rhombohedral ZrNbP2 (space group R3m, rhombohedral) | DFT (PBEsol) | second-order elastic constant C13: 144.3 GPa | second-order elastic constant C33: 250.1 GPa | second-order elastic constant C44: 120.2 GPa | direction-averaged Drude plasma frequency: 4.099 eV | in-plane Drude plasma frequency: 3.893 eV | unscreened plasma frequency along c: 4.482 eV
rhombohedral Rb2AuBr (space group R-3m, rhombohedral) | GAM | second-order elastic constant C13: 9.22 GPa | second-order elastic constant C33: 16.65 GPa | second-order elastic constant C44: 8.84 GPa | Poisson's ratio from the Hill-averaged bulk and shear moduli: 0.285 | longitudinal acoustic velocity (polycrystalline average): 2.154 km s⁻¹ | speed of sound (shear waves, polycrystal): 1.180 km s⁻¹
trigonal TiSi5C6 (space group P3m1, trigonal) | DFT (PBEsol) | second-order elastic constant C13: 76.01 GPa | second-order elastic constant C33: 481.9 GPa | second-order elastic constant C44: 26.69 GPa | Poisson's ratio from the Hill-averaged bulk and shear moduli: 0.321
rhombohedral Mg2Ge3S3Se2 (space group R-3m, rhombohedral) | DFT (PBEsol) | second-order elastic constant C13: 47.37 GPa | second-order elastic constant C33: 110.4 GPa | second-order elastic constant C44: 51.85 GPa | Poisson's ratio from the Hill-averaged bulk and shear moduli: 0.245 | longitudinal acoustic velocity (polycrystalline average): 5.400 km s⁻¹ | speed of sound (shear waves, polycrystal): 3.137 km s⁻¹